{"formula": "MgAl", "sg": "P2/m", "case": "uniaxially strained by +1% along [001]", "xc": "DFT (PBE)", "DOS within ~0.2 eV of E_F [states/eV per atom]": 0.453}
{"formula": "Ag2TlSe2", "sg": "I4/mmm", "xc": "vdW-DF-cx", "DOS within ~0.2 eV of E_F [states/eV per atom]": 0.721}
{"formula": "LiGaMo2O8", "sg": "P-1", "case": "ε_biax = -1.2% in the (010) plane", "xc": "hybrid DFT (HSE06)", "computed lowest direct bandgap [eV]": 4.952}
{"formula": "Pb2SnTiO6", "sg": "Pmm2", "xc": "DFT (PBE)", "first-shell Sn bond distance (max.) [angstrom]": 2.077}
{"formula": "CeCuGeH", "sg": "P-3m1", "case": "on the lattice of CeCuSnH", "xc": "SevenNet-l3i5+D3(BJ) (machine-learned potential)", "G_H [GPa]": 29.82, "polycrystalline Young's modulus (Hill) [GPa]": 75.37, "elastic stiffness c11 [GPa]": 102.5, "elastic stiffness c12 [GPa]": 30.52, "elastic stiffness c13 [GPa]": 36.11, "elastic stiffness c33 [GPa]": 72.92}
{"formula": "CuAu-ordered CuInSe2", "case": "ε_biax = +1% in the (001) plane", "xc": "PBEsol+D3", "frequency of the lowest Γ-point optical mode (negative values denote imaginary frequencies) [cm^-1]": 49.85}
{"formula": "GaAlSb2", "sg": "Pmc2_1", "case": "[100], [010] shear strain component = +5.4%", "xc": "DFT (PBE)", "frequency of the lowest Γ-point optical mode (negative values denote imaginary frequencies) [cm^-1]": 39.99}
{"formula": "orthorhombic NiGe", "sg": "Pnma", "case": "+1.6% [100] uniaxial strain, lateral dimensions fixed", "xc": "DFT (PBE)", "DOS within ~0.2 eV of E_F [states/eV per atom]": 0.329, "elastic strain energy [meV per atom]": 2.331, "tension-positive uniaxial stress [GPa]": 3.320}